Computed values

| Formula | Case | Method | Remark | Result |
|---|---|---|---|---|
| F⁻ attack cleaving the Si-O bond of Si(OH)3-OSi(CH3)3, a cluster model of a silylated oxide or low-k film, in water | 3 added explicit waters, c(etchant) = 1 mol/L, along the associative path | LC-ωPBE-D3(BJ)/SMD//B3LYP-D4 | this method missed its lab check | relative Gibbs energy of the pre-reactive complex (25 °C, separated reactants as zero) 17.5 kJ/mol; Gibbs free energy change at 25 °C from the separated reactants to transition state 1 (Si-F bond-forming step) 60.1 kJ/mol; ΔG of the adduct intermediate with respect to the separate reactants at 25 °C 46.7 kJ/mol; Gibbs free energy of TS2 (Si–O bond cleavage) relative to the separated reactants at 25 °C 86.4 kJ/mol; relative free energy of the product complex (PC) at 25 °C, with the sum of the isolated reactants set to zero 48.1 kJ/mol |
| Ge–Si bond scission in GeH(SiH3)(OH)-SiH3, a molecular model of SiGe, via acidic hydrolysis with H3O⁺ in water | 1 M etchant, +3 explicit H2O, direct reaction, no adduct formed | PBE0-D3(BJ)/SMD//B3LYP-D4 | this method missed its lab check; probably too high, as the hydronium must stay beside the bond | relative Gibbs energy of the pre-reactive complex (25 °C, separated reactants as zero) 16.8 kJ/mol; relative free energy of the product complex (PC) at 25 °C, with the sum of the isolated reactants set to zero 18.1 kJ/mol |